First-principles data

Crystal & Space group & Case & Theory & Remark & Result & measured \\
\hline
Te & - & (10-11) slab, roughly 10 Å in thickness, outermost Te sites occupied by Se & DFT (LDA) & - & electron affinity χ 4.95 eV & - \\
Ti$_5$Si$_3$ & P6$_3$/mcm, No. 193 & - & optB88-vdW & - & density of states within about 0.4 eV of the Fermi energy 0.713 states/eV per atom & - \\
ordered AlP$_{0.5}$As$_{0.5}$ & Pmc2$_1$, No. 26 & - & DFT-PBE & - & cell volume per atom 22.1 A^3/atom & - \\
K4ICl3 & Pm-3m & - & DFT-r2SCAN & - & length of lattice vector a 6.552 Å & - \\
HfZr2CN2 & P3m1 & - & DFT-PBEsol & - & length of lattice vector a 3.238 Å; unit-cell parameter c 7.910 Å & - \\
chalcopyrite LiInTe$_2$ & - & neutral vacancy on the Te sublattice, 32 atoms/cell & PBE0@PBE & - & calculated largest energy gap near the Fermi level 2.444 eV; calculated highest occupied to lowest unoccupied eigenvalue gap 2.444 eV & undoped LiInTe2 (chalcopyrite, I-42d): band gap 1.46 eV \\
orthorhombic tridymite (SiO$_2$) & C222$_1$, No. 20 & (110) surface plane, 13.1-Å-thick slab & DFT-PBEsol & - & ionization potential (IP) 6.97 eV & SiO2 (amorphous): ionisation energy 9.4 eV \\
BiSb$_3$TeSe$_5$ & - & nanosheet & DFT-PBEsol & - & mixing energy relative to isostructural BiSb$_3$Te$_6$ and BiSb$_3$Se$_6$ sheets 18.75 meV atom⁻¹ & - \\
InVO$_4$ & Cmcm, No. 63 & Sn atom occupying an In lattice site, 16.7% Sn substitution & DFT-PBE & - & maximum site-projected spin moment 0.240 μ_B & - \\
TiTaSi$_4$ & Amm2, No. 38 & - & DFT-PBEsol & - & ΔE$_f$ -0.52 eV atom⁻¹ & - \\
α-PbF2 & Pnma & (001) surface, 7.8 Å film & AM05 & - & electron affinity χ 2.00 eV & - \\
(10-10)-oriented ScAgGe surface & P-62m, No. 189 & 15.7-Å-thick slab & DFT-r2SCAN & - & density of states within about 0.2 eV of the Fermi energy 0.334 states/eV per atom & - \\
(0001)-oriented ilmenite-type ZnSnO$_3$ surface & - & 19.1-Å-thick slab & PBE+D3(BJ) & doubtful: it includes the strain energy of another functional's geometry & γ$_{surf}$ 0.69 J/m² & - \\
(110)-oriented chalcopyrite CdGeAs$_2$ surface & - & 8.6-Å-thick slab & SCAN & - & ionization potential (IP) 5.18 eV & - \\
(100)-oriented NiCu surface & C2/m, No. 12 & 16.2-Å-thick slab & PET-OMat-S (machine-learned potential) & - & γ$_{surf}$ 1.76 J/m² & - \\
(100)-oriented Au$_3$CuSn$_4$ surface & C2/m, No. 12 & 10.8-Å-thick slab & DFT-PBEsol & - & density of states within about 0.2 eV of the Fermi energy 0.481 states/eV per atom & - \\